Simulation summary

Ta at the Σ11 (113)[1-10] symmetric tilt grain boundary in fcc Rh, substituting on the most open Rh site, one solute atom per 0.84 nm²
functional: r²SCAN
remark: this method missed its lab check
segregation energy relative to a substitutional site in bulk Rh (negative = favorable segregation): 0.00 eV